Simulation summary

Formula  Case  Theory  Remark  Result
β-Mo2N(001) surface reaction Mo(NH2)Br(ad) + H(ad) → Mo(NH2)(ad) + HBr(ad) (Mo/N termination)  -  harmonic transition-state theory on r2SCAN+rVV10//rev-vdW-DF2  the same calculation in rev-vdW-DF2 missed its lab check on barriers; the program warned about an electronic state; the saddle is only one stage's, and another may be higher; DFT didn't follow the whole path  common logarithm of the rate constant of the forward reaction in s⁻¹ per site, at 200 °C and unit coverages -17.3; common logarithm of the rate constant of the forward reaction in s⁻¹ per site, at 300 °C and unit coverages -11.9; common logarithm of the rate constant of the forward reaction in s⁻¹ per site, at 400 °C and unit coverages -8.1
dissociation of adsorbed N2H4 into adsorbed NH2NH and H on NH-precovered Ru(0001) (5.9 NH per nm²)  simulation cell of 1.02 nm² in the surface plane  harmonic transition-state theory on rev-vdW-DF2  this method missed its lab check on clean surfaces' barriers  log10(k_f/s⁻¹) at 200 °C 7.6; log10(k_f/s⁻¹) at 300 °C 8.5; log10(k_f/s⁻¹) at 400 °C 9.2; common logarithm of the rate constant of the back reaction in s⁻¹ per site, at 300 °C and unit coverages 2.7
reaction Rh(hfac)(CO)2* → Rh(CF3C(O)CC(CF3)O)(CO)2* + H* on Rh(211)  hfac: hexafluoroacetylacetonate  harmonic transition-state theory on rev-vdW-DF2  this method missed its lab check on barriers  log10(k_f/s⁻¹) at 200 °C 1.0; log10(k_f/s⁻¹) at 300 °C 3.1; log10(k_f/s⁻¹) at 400 °C 4.6; common logarithm of the rate constant of the back reaction in s⁻¹ per site, at 300 °C and unit coverages 0.9; log10 of the reactive sticking coefficient at 300 °C 0.0
elementary step CH3CH2C(O)CCCHCHCH* + * → CH3CH2C(O)CCCHCHC* + H* on Mo(321)  -  harmonic transition-state theory on r2SCAN+rVV10//rev-vdW-DF2  the same calculation in rev-vdW-DF2 missed its lab check on barriers  log10(k_f/s⁻¹) at 200 °C 7.9; log10(k_f/s⁻¹) at 300 °C 8.8; log10(k_f/s⁻¹) at 400 °C 9.4; common logarithm of the rate constant of the back reaction in s⁻¹ per site, at 300 °C and unit coverages 2.6
the reaction SiH3CH3* → CH3* + SiH3* on Si-terminated ZrSi2(021) (axes c < a < b)  -  harmonic transition-state theory on r2SCAN+rVV10//rev-vdW-DF2  the same calculation in rev-vdW-DF2 missed its lab check on barriers  log10(k_f/s⁻¹) at 200 °C 0.6; log10(k_f/s⁻¹) at 300 °C 2.5; log10(k_f/s⁻¹) at 400 °C 3.8; common logarithm of the rate constant of the back reaction in s⁻¹ per site, at 300 °C and unit coverages -9.5; log10 of the reactive sticking coefficient at 300 °C -9.3
the reaction Al(CH3)3I* → Al(CH3)2I* + CH3* on Al-terminated γ-TiAl(110)  -  harmonic transition-state theory on rev-vdW-DF2  this method missed its lab check on barriers; only an estimate, as no saddle converged; a reactant or product has no intact minimum; further bonds break past the saddle  log10(k_f/s⁻¹) at 200 °C 8.6; log10(k_f/s⁻¹) at 300 °C 9.4; log10(k_f/s⁻¹) at 400 °C 10.0
breakdown of Ti(NH2)(HI) already adsorbed on N/Ti-terminated TiN(100) into Ti(NH2)* and HI*  -  harmonic transition-state theory on RPBE//rev-vdW-DF2  -  log10(k_f/s⁻¹) at 200 °C 5.7; log10(k_f/s⁻¹) at 300 °C 7.1; log10(k_f/s⁻¹) at 400 °C 8.1
reaction Ti(CH2)* → Ti* + CH2* on Si-terminated C54-TiSi2(111)  -  harmonic transition-state theory on RPBE//rev-vdW-DF2  the saddle has no imaginary mode on a rigid slab  log10(k_f/s⁻¹) at 200 °C 4.0; log10(k_f/s⁻¹) at 300 °C 5.5; log10(k_f/s⁻¹) at 400 °C 6.6; common logarithm of the rate constant of the back reaction in s⁻¹ per site, at 300 °C and unit coverages 8.0